When LiNbB₄ [P6/mmm, No. 191] is calculated with r²SCAN, the ΔEf is -0.5 eV atom⁻¹.
We ran r²SCAN on rock-salt BaO [Fm-3m] and found that its ΔEf is -2.8 eV atom⁻¹. In experiments on it, the formation enthalpy is -553.5 kJ/mol, or -2.868 eV/atom.
We ran r²SCAN on CaCd2P2 [P-3m1] and found that its ΔEf is -0.7 eV atom⁻¹.
When LiCa₂Pd₂ [Immm, No. 71] is calculated with r²SCAN, the ΔEf is -0.6 eV atom⁻¹.